* Mo2SSe2Te (space group Pmn2_1, #31), neutral Mo vacancy (next to 3 S and 3 Se), 24-atom cell: DD-RSH-CAM calculated HOMO-LUMO gap 0.188 eV
* Hf3Ti5C2N4 (space group P1, #1): HSE06 hybrid DFT calculated VBM–CBM gap 0.0 eV
* Sc3InS6 (space group R3, #146): HSE06 hybrid DFT lattice parameter a 6.493 Å, c 17.56 Å
* Fr2MoOCl5(100) surface (space group I4mm, #107), 7.3 Å film: PBEsol+SOC (remark: doubtful: it includes the strain energy of another functional's geometry) E_surf 0.1 J m-2
* Mn3Fe3Ni4(110) surface (space group P4/mmm, #123), 3.5 Å film: r2SCAN meta-GGA electronic DOS in a window of about ±0.2 eV centered on the Fermi energy 0.716 states/eV per atom, spin polarization near the Fermi level -67.92 %, maximum atom-resolved spin moment 3.941 Bohr magnetons
* Ca2CoCuO4 (space group Cmmm): HSE06 hybrid DFT (remark: doubtful) calculated VBM–CBM gap 2.3 eV
* ZrTiTe6 (space group P-1, #2): rVV10 electronic DOS in a window of about ±0.4 eV centered on the Fermi energy 0.387 states/eV per atom, energy of mixing ΔE_mix (reference states: ZrTe3 and TiTe3, both in space group P21/m) 7.982 meV per atom
* ScGeO (space group P4/nmm, #129), Se at the O position, 1 in 8: MACE-MPA-0 (machine-learned potential) substitution energy E_sub 6.3 eV